First-principles data

When TiO2 in the rutile structure ((110) film at -1% biaxial strain, space group Imma, the ideal rutile cell's axes a ≤ b, single domain at 0 K and fixed strain) is calculated with DFT-PBEsol (remark: the same calculation in r2SCAN+rVV10 missed its lab check; seems to include a switch that may be irreversible; undoped rutile TiO2 comes out much too soft), the permittivity between fields of ±1 MV/cm (normal to the film) is 287, the polarization induced by 1 MV/cm (normal to the film) is 25.30 μC/cm² and the energy density stored at 1 MV/cm (normal to the film) is 11.27 J/cm³.